Computed values

Within r²SCAN, an O atom (bonded to 1 In and 2 Ga; 2.85 Å from the defect) (the higher in coupling of 2 such) at an O vacancy holding two H (charge +2; as one H on metal and a hydroxyl; the missing O was bonded to 3 Ga; nearest metals Ga at 2.0 Å, Ga at 2.1 Å, Ga at 2.3 Å, Ga at 2.8 Å and Ga at 3.1 Å) in amorphous In-Ga oxide (In:Ga = 1:2) (remark: such values missed their lab check; a learned potential made the glass) is found to have a ¹⁷O NMR quadrupolar coupling parameter C_Q of 5.05 MHz and an asymmetry parameter η of the electric field gradient tensor of 0.31.

An O atom (bonded to 3 Ga; 3.70 Å from the defect) at an O vacancy (charge +2; the missing O was bonded to 2 Ga and 2 Zn; nearest metals Ga at 2.2 Å, Zn at 2.4 Å, Ga at 2.4 Å, Zn at 2.7 Å and Zn at 2.8 Å) in amorphous gallium zinc oxide with an atomic Ga:Zn ratio of 2:1 was studied in r²SCAN (remark: such values missed their lab check; a learned potential made the glass), where its ¹⁷O NMR quadrupolar coupling parameter C_Q equals 5.35 MHz and its asymmetry parameter η of the electric field gradient tensor equals 0.27.